Cu4 In1 Zr1 (F$\bar{4}$3m) | r2SCAN | Cu–Cu nearest-neighbor distance 2.48 Å | first-neighbor distance r(Cu–In) 2.92 Å | first-neighbor distance r(Zr–Cu) 2.92 Å
La5N4F (Immm) | r2SCAN | first-neighbor distance r(La–N) 2.46 Å | first-neighbor distance r(La–F) 2.64 Å
Pt1 Sr2 (C2/m) | r²SCAN+rVV10 | Pt–Pt nearest-neighbor distance 2.85 Å | first-neighbor distance r(Sr–Pt) 3.05 Å
Ca1 Rh1 Zn2 (Cmcm) | r2SCAN | first-neighbor distance r(Rh–Zn) 2.54 Å | first-neighbor distance r(Ca–Rh) 2.90 Å
Rb1 S8 V4 (C2/m) | r2SCAN | first-neighbor distance r(V–S) 2.28 Å | first-neighbor distance r(Rb–S) 3.33 Å
F6 Ni1 Tl1 (P$\bar{1}$) | r²SCAN+U | first-neighbor distance r(Ni–F) 1.81 Å | first-neighbor distance r(Tl–F) 2.08 Å
Sc5ZrN6 (C2/m) | r2SCAN | first-neighbor distance r(Zr–N) 2.24 Å | first-neighbor distance r(Sc–N) 2.25 Å
Cl2 Cs4 F1 H1 (P2/m) | r²SCAN+rVV10 | first-neighbor distance r(Cs–F) 3.05 Å | first-neighbor distance r(Cs–H) 3.13 Å | first-neighbor distance r(Cs–Cl) 3.38 Å